[PET-MAD-S 1.6 (machine-learned potential)] PdMgF₄ [Cmmm, no. 65]: volume = 12.4 Å³ per atom